Simulation summary

PBEsol gives the (100) surface of CaPdAgSi2 (I-4m2) (6.3 Å film) a surface formation energy of 1.3 J/m².
PET-MAD-S 1.6 (machine-learned potential) predicts that cubic calcium difluoride(311) (8.2 Å thick film) has a surface formation energy of 1.2 J/m². In experiments on CaF2 (Fm-3m), the surface energy is 0.45 J/m² (experimental).
r2SCAN gives Bi1 Y1 Zr1(100) (#129) (10.8 Å thick film) a surface formation energy of 1.3 J/m².
SevenNet-0 (machine-learned potential) predicts that Pd4 Sb2 Y1(001) (#136) (4.3 Å thick film) has a surface formation energy of 0.9 J/m².
PET-OMAD-S (machine-learned potential) predicts that Pd1 Zn5(101̄0) (#189) (4.1 Å thick film) has a surface formation energy of 1.3 J/m².
r2SCAN+SOC predicts that Mo1 Ta3 W2(112̄0) (#156) (9.1 Å thick film) (remark: doubtful: it includes the strain energy of another functional's geometry) has a surface formation energy of 2.9 J/m².
PBEsol predicts that In1 Mg1 Sr3(010) (#63) (11.0 Å thick film) has a surface formation energy of 0.4 J/m².
PBEsol predicts that Ta1 Ti8(110) (#139) (12.2 Å thick film) has a surface formation energy of 1.8 J/m².
PET-MAD-S 1.6 (machine-learned potential) gives the (110) surface of Ga8Sn (I4/mmm) (12.3 Å film) a surface formation energy of 0.5 J/m².
r2SCAN+SOC gives Mo1 V3(010) (#63) (4.2 Å thick film) a surface formation energy of 2.8 J/m².
PET-OMat-S (machine-learned potential) gives full-Heusler NbNi₂Sn(110) (6.5 Å thick film) a surface formation energy of 1.4 J/m².
r2SCAN gives the (100) surface of SrHF (P4/nmm) (14.3 Å film) a surface formation energy of 0.6 J/m².
optB88-vdW predicts that Ba1 Pb3(0001) (#166) (22.6 Å thick film) (remark: doubtful: it includes the strain energy of another functional's geometry) has a surface formation energy of 0.5 J/m².
r2SCAN gives Ag3 F2 Se1(010) (#71) (10.3 Å thick film) a surface formation energy of 0.3 J/m².
HSE03 gives Cr1 Rh3(112̄0) (#187) (5.3 Å thick film) (remark: doubtful: it includes the strain energy of another functional's geometry) a surface formation energy of 2.7 J/m².
r2SCAN gives Al2 As3 Ga1(101̄0) (#186) (6.9 Å thick film) a surface formation energy of 0.7 J/m².
LDA predicts that Pt1 Rh4(101) (#87) (9.7 Å thick film) (remark: doubtful: it includes the strain energy of another functional's geometry) has a surface formation energy of 3.0 J/m².
rigid-ion Morse (force field) predicts that Ca2 O8 Ti3(110) (#12) (15.7 Å thick film) has a surface formation energy of 1.3 J/m².
HSE12 gives Ag1 Co1(112̄0) (#156) (6.7 Å thick film) (remark: doubtful: it includes the strain energy of another functional's geometry) a surface formation energy of 1.1 J/m².
MS-PBEl gives Au1 Pd4 W1(110) (#47) (6.8 Å thick film) (remark: doubtful: it includes the strain energy of another functional's geometry) a surface formation energy of 1.6 J/m².
r2SCAN gives Ge1 In1 Ni1(110) (#216) (8.4 Å thick film) a surface formation energy of 1.0 J/m².
BEEF-vdW gives the (110) surface of HfPdCu (I4mm) (14.3 Å film) (remark: doubtful: it includes the strain energy of another functional's geometry) a surface formation energy of 1.6 J/m².
PET-OMAD-S (machine-learned potential) predicts that P2 Pt2 Sr1 Y1(112̄0) (#164) (8.2 Å thick film) has a surface formation energy of 1.3 J/m².
PBEsol predicts that the (010) surface of ScPd (Cmcm) (9.8 Å film) has a surface formation energy of 1.2 J/m².
HSE03 gives the (100) surface of Zr2Co2Au (P4/mbm) (3.4 Å film) (remark: doubtful: it includes the strain energy of another functional's geometry) a surface formation energy of 1.3 J/m².
r2SCAN+rVV10 predicts that the (11-20) surface of LaZrNi2Ge2 (P-3m1) (6.3 Å film) has a surface formation energy of 1.9 J/m².
r2SCAN gives tetragonal barium dioxide(100) (#139) (20.8 Å thick film) a surface formation energy of 1.1 J/m².
HSE06 gives tetragonal yttrium orthoniobate(101) (9.3 Å thick film) a surface formation energy of 1.1 J/m².
PBEsol predicts that Al2 Mo4 Ta1 W1(112̄0) (#166) (8.9 Å thick film) has a surface formation energy of 2.5 J/m².
SevenNet-l3i5 (machine-learned potential) gives Pt4 Rh1(110) (#87) (8.7 Å thick film) a surface formation energy of 1.3 J/m².
LDA gives Mg2 Pt1(101) (#140) (6.3 Å thick film) (remark: doubtful: it includes the strain energy of another functional's geometry) a surface formation energy of 1.3 J/m².
r2SCAN predicts that the (100) surface of Ta4Ru (I4/m) (3.6 Å film) has a surface formation energy of 3.0 J/m².